| Crystal | Case | Functional | Remark | ΔE(free molecule + empty glass → pre-reaction complex) [eV] |
|---|---|---|---|---|
| hydrogenated a-SiCN containing 39 atom % H (Si₃₆N₂₂C₂₈H₅₄ supercell) | reaction Si-CH3 + H2S → Si-SH + CH4 of one molecule with one Si-CH3 bond, attack at the Si of one SiN1C3 unit, 1.87 Å bond picked for low saddle-point energy, leaving C attached to 3 H and 1 Si at 111°, 111° and 112° to this bond | r2SCAN on r2SCAN+rVV10 geometries | not checked against measurements; the glass is a bond-switching model | 0.02 |
| Si₂₇C₁₈O₄₅H₅₄ model of organosilicate glass (SiCOH) with a methyl-to-silicon ratio of 2:3 | reaction Si-O + HF → Si-F + H-O of one molecule with one Si-O bond, one site selected for low final-state energy, d(Si–O) = 1.64 Å, ∠Si–O–Si = 134°, attacked Si with 3 O and 1 C neighbors, leaving O with 2 Si | PBE0-D3(BJ) on r2SCAN+rVV10 geometries | not checked against measurements; the glass is a bond-switching model | -0.32 |
| borophosphosilicate glass with three B and two P to 14 Si (modelled as Si28B6P4O75) | reaction P-O + NH3 → P-NH2 + H-O of one molecule with one P-O bond, at one 1.56 Å bond picked for a low transition state, with the attacked P bonded to 4 O, and the leaving O to 1 B and 1 P at an angle of 110° to the bond | r2SCAN+rVV10 | not checked against measurements; the glass is a bond-switching model; other bonds change too; includes a lasting rearrangement of the glass | -0.27 |
| amorphous SiO2 of low density | reaction Si-O + H2O → Si-OH + H-O of one molecule with one Si-O bond, at one 1.61 Å bond picked as typical, with the attacked Si bonded to 4 O, and the leaving O to 2 Si at an angle of 146° to the bond | r2SCAN+rVV10 | not checked against measurements; the glass is a bond-switching model | -0.40 |